DFT results

bare Pt(111) surface, reaction O2 → O* + O* (dissociative adsorption), 1.07 nm² cell | r2SCAN+rVV10 (remark: this method missed its lab check on barriers) | Ea,rev 0.57 eV